Simulation summary

Si (Fd-3m) doped with 1.56 at.% substitutional O (7.7×10²⁰ cm⁻³), periodic array of neutral dopants, at the undoped r2SCAN lattice, second-lowest competing form, site symmetry -43m
functional: r²SCAN
remark: not checked against measurements
energy difference from the preferred form (site symmetry mm2): 0.87 eV
mean nearest-neighbour distance of oxygen: 2.150 Å
O displacement from the substitutional site: 0.00 Å